Calculated properties

(100)-oriented monoclinic GaInO<sub>3</sub> surface [#12], 12.7 Å thick film / DFT (PBE) (remark: doubtful: it includes the strain energy of another functional's geometry) / γ<sub>surf</sub> 0.4 J/m^2